Task: estimate the B3LYP-D4/C-PCM result for the TS for cleavage of the Zn-Te bond of the ZnTe cluster model Zn(OH)(H2O)2-TeH by acid hydrolysis with aqueous H3O⁺ (3 further explicit waters, etchant at 1 mol/L, hydrolysis; at this point: Zn-Te breaks).
Answer: Zn-Te bond distance (bond to the leaving group) 3.631 angstrom and magnitude of the imaginary frequency ν‡ 45 1/cm